Calculated properties

Al2Lu (Fd-3m), interstitial O next to a vacancy of Al
functional: PBEsol
remark: not checked against measurements
ΔE<sub>f</sub> relative to the most stable O site (Al-rich limit set by E<sub>f</sub> = 0 for a native defect): 1.81 eV
ΔE<sub>f</sub> relative to the most stable O site (Lu-rich limit set by E<sub>f</sub> = 0 for a native defect): 0.79 eV
ΔE<sub>f</sub> relative to the most stable O site (midpoint chemical potentials): 1.30 eV

monoclinic zirconium dioxide, molybdenum-for-zirconium substitution, charge -1, spin 3/2, about C1 symmetry, nucleus: O with 2 Zr at 2.04 to 2.08 Å and 1 Mo at 2.06 Å, 2.06 Å from the atom with the most spin
functional: PBEsol on HSE06 geometries
remark: the sign means little, as η is near 1
nuclear quadrupole coupling constant of ¹⁷O: -1.48 MHz

RhSi (Pnma), I trapped at a vacancy of Si
functional: RPBE on rescaled r2SCAN geometries
remark: not checked against measurements; the lowest interstitial has a host atom off its site, which may take a high barrier to reach; the small cell strains the interstitial, raising its energy
log10 of the vacancy concentration per host atom required to trap 50% of the I at 100 °C: -65.9
log10 of the vacancy concentration per host atom required to trap 50% of the I at 400 °C: -36.4
log10 of the vacancy concentration per host atom required to trap 50% of the I at 800 °C: -22.7

(0001) surface of α-Al<sub>2</sub>O<sub>3</sub>, hydroxylated with 15.3 bridging OH per nm², reaction O-AlH2(NMe3)* + H2O → O-AlH(OH)(NMe3)* + H2 (co-reactant's ligand exchange; following O-H* + AlH3(NMe3) → O-AlH2(NMe3)* + H2; the grafted Al is bonded to one O and one OH of the surface), lateral cell size 1.37 nm²
functional: r2SCAN+rVV10
hydrogen-hydrogen distance at the transition state for the bond the reaction forms: 0.84 Å
TS bond length of the new Al-O bond: 3.73 Å
TS bond length of the scissile O-H bond: 1.53 Å
TS bond length of the scissile Al-H bond: 1.90 Å